Calculated properties

| Compound | Symmetry | Case | Functional | Electronic density of states near the Fermi level (within about 0.4 eV) [states/eV per atom] |
|---|---|---|---|---|
| hexagonal NbWAlC | No. 187 | neutral Al vacancy (VAl) (next to 6 Al and 6 Nb), 32-atom cell | PBE | 0.485 |
| cubic Ge31P | No. 217 | - | PBEsol | 0.198 |
| trigonal NbSi7C8 | No. 156 | - | RPBE | 0.125 |
| hexagonal LaRh3B2 | No. 191 | - | BLYP | 0.470 |